[rev-vdW-DF2] ZrO2(001) (monoclinic, clean surface), ordered monolayer of the amine C10H6F17N (R-NH2 → RNH2*, R = 1H,1H,2H,2H-perfluorodecyl), coverage 3.73 molecules nm⁻², 1 per surface cell: number of gauche bonds in the tails = 1 per cell, mean number of bonds to the surface = 1 per molecule, bond length from the molecule's N to the surface's Zr = 2.38 Å
[rev-vdW-DF2] clean nickel (111) surface, ordered monolayer of the carboxylic acid C12H24O2 (R-COOH → RCOO* + ½ H2, R = undecyl), coverage 5.5 molecules nm⁻², 2 per surface cell: number of gauche bonds in the tails = 0 per cell, mean number of bonds to the surface = 2 per molecule, mean bond length from the molecule's O to the surface's Ni = 1.95 Å
[rev-vdW-DF2] bare Al(111), ordered monolayer of the alkyne C12H5F17 (R-C≡CH → RCC* + ½ H2, R = 1H,1H,2H,2H-perfluorodecyl), 2.9 molecules per nm², 1 per cell: number of gauche bonds in the tails = 0 per cell, mean number of bonds to the surface = 2 per molecule, mean bond length from the molecule's C to the surface's Al = 2.15 Å
[rev-vdW-DF2] clean rutile SnO2(110) slab, ordered monolayer of the sulfonic acid C18H38O3S (R-SO3H → RSO3* + H*, R = octadecyl, H* on a surface anion), coverage 2.33 molecules nm⁻², 1 per surface cell (remark: sensitive to the slab's thickness): number of gauche bonds in the tails = 0 per cell, mean number of bonds to the surface = 2 per molecule, mean bond length from the molecule's O to the surface's Sn = 2.17 Å
[rev-vdW-DF2] clean rhodium (111) surface, ordered monolayer of the sulfonic acid C18H38O3S (R-SO3H → RSO3* + ½ H2, R = octadecyl), coverage 4.6 molecules nm⁻², 2 per surface cell: number of gauche bonds in the tails = 0 per cell, mean number of bonds to the surface = 2.5 per molecule, mean bond length from the molecule's O to the surface's Rh = 2.16 Å
[rev-vdW-DF2] unfunctionalized GaN(10-10), ordered monolayer of the phosphonic acid C11H23O3P (R-PO(OH)2 → RPO3H* + H*, R = undec-10-enyl, H* on a surface anion), coverage 4.06 molecules nm⁻², 2 per surface cell (remark: protons moved, so the layer isn't quite the equation's product): number of gauche bonds in the tails = 0 per cell, mean number of bonds to the surface = 1.5 per molecule, mean bond length from the molecule's O to the surface's Ga = 1.86 Å
[rev-vdW-DF2] clean wurtzite ZnO(10-10) slab, ordered monolayer of the amine C4H11N (R-NH2 → RNH2*, R = butyl), coverage 2.98 molecules nm⁻², 1 per surface cell: number of gauche bonds in the tails = 0 per cell, mean number of bonds to the surface = 1 per molecule, bond length from the molecule's N to the surface's Zn = 2.07 Å
[rev-vdW-DF2] clean silver (111) surface, ordered monolayer of the sulfonic acid C8H18O3S (R-SO3H → RSO3* + ½ H2, R = octyl), coverage 4.63 molecules nm⁻², 1 per surface cell: number of gauche bonds in the tails = 0 per cell, mean number of bonds to the surface = 3 per molecule, mean bond length from the molecule's O to the surface's Ag = 2.32 Å
[rev-vdW-DF2] bare Ti(0001), ordered monolayer of the carboxylic acid C11H5F17O2 (R-COOH → RCOO* + ½ H2, R = 1H,1H,2H,2H-perfluorodecyl), 3.37 molecules per nm², 1 per cell (remark: r2SCAN+rVV10's magnetism here may be an artefact; a carboxylate has bent over, and binds through its carbon too; without spin, though the layer may be magnetic): number of gauche bonds in the tails = 0 per cell, mean number of bonds to the surface = 9 per molecule, mean bond length from the molecule's O to the surface's Ti = 2.12 Å, mean bond length from the molecule's C to the surface's Ti = 2.38 Å
[rev-vdW-DF2] clean α-Al2O3(1-102) surface, ordered monolayer of the phosphonic acid C12H27O3P (R-PO(OH)2 → RPO3H* + H*, R = dodecyl, H* on a surface anion), coverage 4.11 molecules nm⁻², 1 per surface cell: number of gauche bonds in the tails = 0 per cell, mean number of bonds to the surface = 2 per molecule, mean bond length from the molecule's O to the surface's Al = 1.85 Å
[rev-vdW-DF2] clean rutile TiO2(110) slab, ordered monolayer of the amine C4H11N (R-NH2 → RNH2*, R = butyl), coverage 3.49 molecules nm⁻², 2 per surface cell (remark: sensitive to the slab's thickness): number of gauche bonds in the tails = 0 per cell, mean number of bonds to the surface = 1 per molecule, mean bond length from the molecule's N to the surface's Ti = 2.31 Å